Simulation summary

Within SevenNet-l3i5 (machine-learned potential), rhombohedral Mo2Hf3C2N3 in R3m, No. 160 (at 2.5 GPa) is found to have an average volume per atom of 11.3 Å^3/atom.

Within LDA, orthorhombic Al3N2Sb in Immm, No. 71 (remark: doubtful: it relaxed to a cell whose proportions differ from the given one's by over 8%) is found to have a ΔH_f of -0.59 eV atom⁻¹.